{"compound": "CuLiCl4", "space_group": "P21/c", "method": "r2SCAN+rVV10", "n(Cu 3d) per atom summed over filled states": 9.2, "occupied Cu 3d band center relative to the valence band maximum [eV]": -2.67, "n(Cl 3p) per atom summed over filled states": 5.4, "occupied Cl 3p band center relative to the valence band maximum [eV]": -1.77}
{"compound": "Ga2Mn5Si", "space_group": "I4/mmm", "method": "r²SCAN", "n(Si 3p) per atom summed over filled states": 3.3, "occupied Si 3p band centre relative to EF [eV]": -4.41}
{"compound": "ZnTi2Sb3", "space_group": "P-4m2", "method": "r²SCAN", "n(Ti 3d) per atom summed over filled states": 3.0, "occupied Ti 3d band centre relative to EF [eV]": -1.49, "n(Zn 3d) per atom summed over filled states": 10, "occupied Zn 3d band centre relative to EF [eV]": -7.57, "n(Sb 5s) per atom summed over filled states": 1.7, "occupied Sb 5s band centre relative to EF [eV]": -9.44}
{"compound": "pyrite-type zinc difluoride", "method": "r²SCAN", "n(Zn 3d) per atom summed over filled states": 10, "occupied Zn 3d band center relative to the valence band maximum [eV]": -2.90, "n(F 2p) per atom summed over filled states": 5.8, "occupied F 2p band center relative to the valence band maximum [eV]": -2.68}
{"compound": "SnGaIn", "space_group": "I4mm", "method": "r²SCAN", "n(In 5s) per atom summed over filled states": 1.3, "occupied In 5s band centre relative to EF [eV]": -4.45, "n(In 5p) per atom summed over filled states": 1.6, "occupied In 5p band centre relative to EF [eV]": -4.10, "n(Ga 4s) per atom summed over filled states": 1.4, "occupied Ga 4s band centre relative to EF [eV]": -5.15}
{"compound": "Nb2YB6", "space_group": "P6/mmm", "method": "r²SCAN", "n(Y 4d) per atom summed over filled states": 2.3, "occupied Y 4d band centre relative to EF [eV]": -4.45, "n(Nb 4d) per atom summed over filled states": 4.0, "occupied Nb 4d band centre relative to EF [eV]": -3.89, "n(B 2p) per atom summed over filled states": 2.4, "occupied B 2p band centre relative to EF [eV]": -5.19}
{"compound": "Ga2Au5Ba", "space_group": "Pnma", "method": "r²SCAN", "n(Ga 4p) per atom summed over filled states": 2.6, "occupied Ga 4p band centre relative to EF [eV]": -3.76}
{"compound": "C3H8Cl5N2NaO2Os", "space_group": "P-1", "method": "r2SCAN+rVV10", "n(Os 5d) per atom summed over filled states": 6.0, "occupied Os 5d band center relative to the valence band maximum [eV]": -3.28, "n(C 2p) per atom summed over filled states": 2.8, "occupied C 2p band center relative to the valence band maximum [eV]": -5.55, "n(O 2p) per atom summed over filled states": 5.0, "occupied O 2p band center relative to the valence band maximum [eV]": -5.15}
{"compound": "Lu2NS", "space_group": "P63/mmc", "method": "r²SCAN", "n(S 3p) per atom summed over filled states": 4.6, "occupied S 3p band centre relative to EF [eV]": -5.11}
{"compound": "IrRuV2", "space_group": "Amm2", "method": "r²SCAN", "n(V 3d) per atom summed over filled states": 3.8, "occupied V 3d band centre relative to EF [eV]": -2.33, "n(Ru 4d) per atom summed over filled states": 7.3, "occupied Ru 4d band centre relative to EF [eV]": -2.93, "n(Ir 5d) per atom summed over filled states": 7.9, "occupied Ir 5d band centre relative to EF [eV]": -3.73}
{"compound": "Hg3O5As", "space_group": "P21/c", "method": "r²SCAN", "n(Hg 5d) per atom summed over filled states": 9.8, "occupied Hg 5d band center relative to the valence band maximum [eV]": -5.11, "n(As 4s) per atom summed over filled states": 0.5, "occupied As 4s band center relative to the valence band maximum [eV]": -8.81, "n(As 4p) per atom summed over filled states": 1.2, "occupied As 4p band center relative to the valence band maximum [eV]": -4.90}
{"compound": "ordered RbYTe0.5Se1.5", "space_group": "P3m1", "method": "r2SCAN+rVV10", "n(Rb 4p) per atom summed over filled states": 6.0, "occupied Rb 4p band center relative to the valence band maximum [eV]": -11.26, "n(Y 4d) per atom summed over filled states": 1.7, "n(Te 5s) per atom summed over filled states": 1.7, "occupied Te 5s band center relative to the valence band maximum [eV]": -9.99, "n(Te 5p) per atom summed over filled states": 4.8}